r²SCAN ΔSCF on r²SCAN+rVV10 geometries predicts that a Si atom (in H6NSi3; bonded to 2 H and N, and to N of the surface; Si-N 1.72 Å, Si-surface N 1.69 Å) of reacted trisilylamine (split into H6NSi3 (on N and Si) and 3 × H (on Si)) on clean β-Si3N4(0001) surface (adsorbate coverage of 0.67 per nm²) (remark: its lab check passed, but had no case like this; the surface is metastable, as it has a lower form; other products may be lower) has a Si 2p3/2 binding energy (referenced to the vacuum level of the adsorbate-free surface, calibrated to one measured line) of 107.89 eV, a Si 2p3/2 chemical shift referenced to the substrate's own Si 2p3/2 line of 1.08 eV, a ΔBE_initial(Si 2p3/2) vs. substrate peak of 1.20 eV and a Si 2p3/2 core-level shift from the substrate line (final-state part only) of -0.12 eV.
HSE06 on r²SCAN geometries gives an H atom (neighbours Ga at 1.64 Å (which has 4 O), Ga at 1.73 Å (4 O); nearest O at 2.33 and 2.53 Å) at an O vacancy holding one H (charge -1; as H on metal; the missing O was bonded to 3 Ga; nearest metals Ga at 1.5 Å, Ga at 2.0 Å, Zn at 2.7 Å, Ga at 2.8 Å and Zn at 3.4 Å) in amorphous Ga-Zn-O with Ga:Zn = 2:1 (remark: such values missed their lab check, which had only other elements; a learned potential made the glass; metals trap two of the electrons) a C_Q(²H) of 0.084 MHz and a quadrupole asymmetry parameter η of 0.29.